## C20H8O6 [I41md]
r2SCAN+rVV10 results
electron effective mass in the ab plane: 11 mₑ
electron effective mass along the c axis: 29 mₑ

## cubic YNi$_{3}$Co$_{4}$O$_{12}$ [Im$\bar{3}$, No. 204]
r2SCAN+U results
per-atom electron population of the occupied Y(4d) states: 1.1
VBM-referenced center of mass of the occupied Y 4d partial DOS: -3.47 eV
per-atom electron population of the occupied Ni(3d) states: 8.0
VBM-referenced center of mass of the occupied Ni 3d partial DOS: -3.85 eV
per-atom electron population of the occupied Co(3d) states: 7.1
VBM-referenced center of mass of the occupied Co 3d partial DOS: -2.66 eV

## orthorhombic V$_{3}$Ru$_{3}$Rh$_{2}$ [Pmmm, No. 47]
r2SCAN results
resistivity × MFP, worst axis: 9.77 ×10⁻¹⁶ Ω m²
spin polarization of the current: 3 %

## tetragonal Rb$_{3}$Cd$_{2}$Br$_{7}$ [I4/mmm, No. 139]
r2SCAN+rVV10 shifted to the HSE06 gap results
direct absorption onset at α = 1 μm⁻¹: 3.22 eV
calculated E$_{onset}$ − E$_{g}$: 0.47 eV
direct absorption onset at α = 10 μm⁻¹: 4.99 eV
α at 589 nm (direct transitions only): 0.00 per μm
ideal solar conversion efficiency of a 0.5 micron thick PV cell without phonon-assisted absorption: 2.2 %

## orthorhombic SrPtCu$_{2}$ [Pmmn, No. 59]
r2SCAN results
formation energy from the elements: -0.39 eV atom⁻¹

## rhombohedral Sr$_{2}$CaZn$_{9}$ [R$\bar{3}$m, No. 166]
r2SCAN results
avg. Bader vol. (Sr): 19.0 Å³
avg. Bader vol. (Ca): 15.1 Å³
avg. Bader vol. (Zn): 20.3 Å³

## K3AmSi2O7 [Cmcm]
r2SCAN results
V$_{zz}$ at the Si nucleus: 2.41 ×10²¹ V/m²
EFG asymmetry parameter η at the Si site: 0.04

## orthorhombic CrRh [Pmma, No. 51]
r2SCAN results
per-atom electron population of the occupied Cr(3d) states: 4.9
Cr 3d-band center vs. E$_{F}$ (occupied states): -2.24 eV
per-atom electron population of the occupied Rh(4d) states: 8.3
Rh 4d-band center vs. E$_{F}$ (occupied states): -3.05 eV